{"formula": "monoclinic Cl2Rb", "sg": "#12", "xc": "PBEsol", "volume [Å³/atom]": 34.8}